First-principles data

theta-alumina (100) surface, 17.4 Å thick; HSE06@PBE; IP 8.22 eV
rhombohedral CdHgSSe (112̄0) surface (No. 160), 6.5 Å thick; PBE+D3; IP 5.39 eV
monoclinic ordered Ge₀.₅Sn₀.₅O₂ (001) surface (No. 14), 7.7 Å thick; PBE+D3; IP 7.21 eV
orthorhombic lead bromide (PbBr₂) (No. 64), two-dimensional (2D) nanosheet, layer count 1; DFT (LDA); IP 7.13 eV
tetragonal gadolinium vanadate (GdVO₄) (No. 141), (110) surface plane, 10.3 Å thick; LAK; IP 7.79 eV
Si3H (P-3m1), sheet, 1 layer; rev-vdW-DF2; IP 4.82 eV
SnPt2S2Te2Se2, sheet; DFT-HSE06; IP 6.08 eV
tetragonal ordered Cs₀.₆K₀.₄Cl (110) surface (No. 123), 5.7 Å thick; DFT-PBE; IP 5.46 eV
ZnSnN2 (P3m1), (11-20) surface, 6.8 Å film; DFT (LDA); IP 5.55 eV
monoclinic HfO2 (P21/c), (010) surface, 7.7 Å film; RPBE; IP 3.38 eV
trigonal SrMg₂N₂ (112̄0) surface (No. 164), 7.3 Å thick; DFT-PBE; IP 3.37 eV
trigonal ordered Mg₀.₅Zn₀.₅Se (112̄0) surface (No. 156), 8.2 Å thick; DFT-PBEsol; IP 6.05 eV
rock-salt barium oxide (110) surface (No. 225), 7.8 Å thick; DFT-PBEsol; IP 2.77 eV [experiment: BaO (Fm-3m): ionisation energy 5 eV (photoemission threshold)]
Bi₂Sb₄Te₉, two-dimensional (2D) nanosheet; DFT (LDA); IP 5.34 eV
orthorhombic bismuth sulfoiodide (BiSI) (No. 62), (010) surface plane, 4.2 Å thick; DFT-PBE; IP 6.35 eV [experiment: BiSI (Pnma): ionisation energy 6.1 eV (approximate; BiOI contamination observed on sample surface)]
4H-tin disulfide (No. 186), two-dimensional (2D) nanosheet, layer count 1; DFT (LDA); IP 6.98 eV [experiment: SnS2 (P-3m1): ionisation energy 6.44 eV (single crystal, 300 K, slight surface contamination, possible band bending, XPS)]